zinc blende aluminum arsenide (No. 216), Ge on the Al site (GeAl), defect charge +1, concentration 1e20 cm⁻³, carrier-phonon scattering not included
functional: PBEsol (partly with r²SCAN force constants) + T-matrix and Boltzmann transport
remark: the same calculation in r2SCAN missed its lab check on dopants that give free carriers; the defect's scattering is probably a little low
κ_L at 200 K: 71.9 W/(m·K)
κ_L at 400 K: 36.6 W/(m·K)
κ_L at 600 K: 23.7 W/(m·K)

thermal ALD of MoSi2 with MoO2Cl2 precursor followed by Si2H6 co-reactant on MoSi2(10-11) (hexagonal phase, Si termination), doses: 10 Pa for 2 s then 100 Pa for 10 s, with 5 s purges
functional: a mean-field microkinetic model on rev-vdW-DF2 (worse than guessing on published processes)
remark: this model missed its lab check; some by-products' volatility is assumed; saturation is unsure, as dense layers rebuild the surface; no growth of MoSi2, with solid SiO2 favoured; that may be false, as this functional puts deposition too far uphill
net Mo GPC at 200 °C: 0.00 atoms/nm²
net Si GPC at 200 °C: 0.00 atoms/nm²
net Mo GPC at 300 °C: 0.00 atoms/nm²
net Si GPC at 300 °C: 0.00 atoms/nm²
net Mo GPC at 400 °C: 0.00 atoms/nm²
net Si GPC at 400 °C: 0.00 atoms/nm²